First-principles data

HSE06 (relaxed in HSE06) gives a single O$_2$ molecule in an interstitial position in amorphous InGaZnO$_4$ cooled from the melt at 270 K/ps (site next to a void, relaxing at q = 0 to triplet O$_2$ with no O–metal bonds) (remark: a learned potential made the glass; not checked against measurements, and a related check on crystals missed; one site in one model) an E$_c$ − ε(0/2−) of 0.67 eV, an E$_c$ − ε(0/−) of 1.02 eV and an E$_c$ − ε(−/2−) of 0.32 eV.